Computed values

CsSe2Y (R-3m)
functional: PBEsol
K_0: 39 GPa

CaCl4K2 (C2/m), +1% equibiaxial strain in (010)
functional: r2SCAN
softest optical mode frequency at q = 0 (negative if unstable): 71.88 cm⁻¹
mean clamped-ion dielectric constant: 2.449
n_avg (long-wavelength limit, mean over directions): 1.565

Br4FeNa2 (Cmmm)
functional: optB88-vdW
V/N: 27.0 A^3/atom

Hg7S6Se (R3m)
functional: BEEF-vdW
formation energy per atom: -0.06 eV per atom

LaScGa2 (Fm-3m)
functional: PBEsol
K_0: 70 GPa

Ti5MoAl2C4 (P3m1)
functional: LDA
remark: doubtful: it includes the strain energy of another functional's geometry
formation energy per atom: -0.77 eV per atom

KLi2Sb (Pmmn), at the lattice parameters of KLi2As
functional: HSE06
computed lowest direct band-gap energy E_dir: 1.536 eV

Au2BaGaMg (I-4m2)
functional: PBEsol
formation energy per atom: -0.60 eV per atom

Gd3SeTe2 (P-3m1)
functional: HSE06
remark: not the ground state
softest optical mode frequency at q = 0 (negative if unstable): 69.75 cm⁻¹

MnPbSeTe (P4mm)
functional: HSE06
remark: not the ground state
maximum atom-resolved spin moment: 4.600 Bohr magnetons

AlInSe2 (P4/mmm)
functional: HSE06
V/N: 22.7 A^3/atom

Na2Al2SSe3 (C2)
functional: PBEsol
K_0: 31 GPa

LuZr3 (P-6m2)
functional: PET-OMat-S (machine-learned potential)
elastic constant C44: 36.93 GPa
Poisson's ratio ν_H in the Hill approximation: 0.267
longitudinal wave speed c_L in a polycrystal: 4.151 km s⁻¹
polycrystalline transverse sound velocity: 2.341 km s⁻¹
Debye characteristic temperature from elastic data: 266.6 K

Au8Cr (I4/mmm)
functional: AM05
remark: doubtful: it includes the strain energy of another functional's geometry
formation energy per atom: 0.05 eV per atom

SnTi3 (Pm-3n)
functional: r2SCAN
K_0: 122 GPa

Na3SbSe4 (I-42m)
functional: PBEsol
remark: without LO-TO splitting
ω_max(Γ): 247 cm⁻¹

Al3GaSb4 (P-4m2)
functional: r2SCAN
unit-cell parameter a: 4.365 Å
cell length c: 12.31 Å
crystal density: 4.515 g/cm³
average nearest-neighbour interatomic distance: 2.669 Å

B5N4Sb (Imm2)
functional: PBEsol
DOS near E_F (about ±0.2 eV): 0.182 states/eV per atom

MgO2Zn (Cmmm), under 1.5 GPa
functional: r2SCAN
average κ_L at 300 K: 27.18 W m⁻¹ K⁻¹
isotropic average of the lattice thermal conductivity tensor at 300 K in the absence of isotopic disorder: 28.90 W m⁻¹ K⁻¹

Hg3ZnSe4 (I-42m)
functional: r2SCAN
crystal density: 7.381 g/cm³
average nearest-neighbour interatomic distance: 2.542 Å
unit-cell parameter a: 6.051 Å
cell length c: 12.08 Å
average nearest-neighbor distance at the 4-coordinate Se site: 2.622 Å

CaNa2O2 (P-3m1)
functional: PET-OMat-S+D3(BJ) (machine-learned potential)
K_0: 69 GPa

CuIn4Ni3 (Im-3m)
functional: HSE06
computed energy gap: 0.00 eV

Br2LiNa (P4/mmm)
functional: r2SCAN
V/N: 23.8 A^3/atom

LaNb2O8Y (I-4)
functional: r2SCAN
remark: doubtful
average electron effective mass: 3.32 m₀

ILaNa2O6 (R-3), (11-20) in-plane biaxial strain of +2%, no out-of-plane cell relaxation
functional: r2SCAN
strain-induced change in total energy: 7.321 meV per atom
average in-plane normal stress (+ tensile, − compressive): 4.032 GPa

Cl4CsRb2Tl (P2/m)
functional: PBEsol
remark: without LO-TO splitting
ω_max(Γ): 150 cm⁻¹

Al4As3Ga2N3 (Cm), +0.8% [100] uniaxial strain
functional: PET-MAD-S 1.6 (machine-learned potential)
V/N: 16.1 A^3/atom

Cd2Pb2S3Te (Cm), -0.8% [010] uniaxial strain
functional: PBE0
remark: doubtful: the step to a band edge, which was taken from another method's bands, may not hold here
computed energy gap: 1.87 eV

AlRhSrZr (F-43m)
functional: vdW-DF-cx
computed energy gap: 0.49 eV

CdHfO3 (R3c)
functional: r2SCAN
V/N: 12.8 A^3/atom

Be3Mn3Se4Te2 (P3m1)
functional: HLE17
remark: not the ground state
maximum atom-resolved spin moment: 4.519 Bohr magnetons

Ag2HgSnSTe3 (Cm), at 6 GPa
functional: PET-OMat-S (machine-learned potential)
softest optical mode frequency at q = 0 (negative if unstable): 20.22 cm⁻¹